First-principles data

KAg$_{3}$Br$_{4}$ in #221 / PET-OMAD-S (machine-learned potential) (remark: doubtful: the cell and its end members may not have kept one structure) / energy of mixing from AgBr and KBr in the Fm-3m structure 76.72 meV/atom
K$_{3}$AgBr$_{4}$ in #221 / DFT-LDA (remark: doubtful: it includes the strain energy of another functional's geometry) / energy of mixing from AgBr and KBr in the Fm-3m structure 76.64 meV/atom